Computed values

Within MACE-MPA-0 (machine-learned potential), a neutral N interstitial in Mg15Si (P-6m2) (supercell size: 48 atoms, chemical potential limit: Si-rich) is found to have a formation energy of -1.30 eV.